{"compound": "RhH(PF3)3 adsorbed on Rh(111)", "method": "rev-vdW-DF2", "shortest Rh-Rh bond length at the adsorbate/surface interface [Å]": 2.62, "minimum adsorbate–surface P–Rh distance [Å]": 2.42, "minimum adsorbate–surface H–Rh distance [Å]": 1.79, "largest Rh-P bond length inside the adsorbate [Å]": 2.31, "largest F-P bond length inside the adsorbate [Å]": 1.63, "internal Rh-H bond length of the adsorbate [Å]": 1.99}